formula & case & theory & remark & result \\
\hline
Cd-doped GaSb (F-43m, 2.7×10²⁰ cm⁻³, 1.56% of Ga sites substituted) & neutral dopants in a periodic supercell, lattice constants fixed at the undoped r2SCAN+rVV10 values, without SOC & TASK on r2SCAN geometries & not checked against measurements & free-hole count per dopant 1 \\
Na-doped ZnSe (F-43m, 3.4×10²⁰ cm⁻³, 1.56% of Zn sites substituted) & neutral dopants arranged periodically, fixed undoped r2SCAN cell, without spin-orbit interaction & TASK on r2SCAN geometries & not checked against measurements & free-hole count per dopant 1 \\
Mn-doped InAs (F-43m, 5.6×10²⁰ cm⁻³, 3.12% of In sites substituted) & neutral dopants in a periodic supercell, lattice constants fixed at the undoped r2SCAN+rVV10 values, without SOC & LAK on r2SCAN geometries & not checked against measurements; one dopant per cell can't show mixed charge states & free-hole count per dopant 1 \\
Mg-doped BAs (F-43m, 5.7×10²⁰ cm⁻³, 1.56% of B sites substituted) & neutral dopants arranged periodically, fixed undoped r2SCAN cell, without spin-orbit interaction & HSE06 on r2SCAN geometries & not checked against measurements & free-hole count per dopant 1; theoretical band gap of the pristine host 1.821 eV \\
C-doped BP (F-43m, 6.7×10²⁰ cm⁻³, 1.56% of P sites substituted) & neutral dopants arranged periodically, fixed undoped r2SCAN cell, without spin-orbit interaction & HSE06 on r2SCAN geometries & not checked against measurements & free-hole count per dopant 1; theoretical band gap of the pristine host 1.964 eV \\
Zn-doped AlAs (F-43m, 3.4×10²⁰ cm⁻³, 1.56% of Al sites substituted) & neutral dopants arranged periodically, fixed undoped r2SCAN cell, without spin-orbit interaction & TASK on r2SCAN geometries & not checked against measurements & free-hole count per dopant 1 \\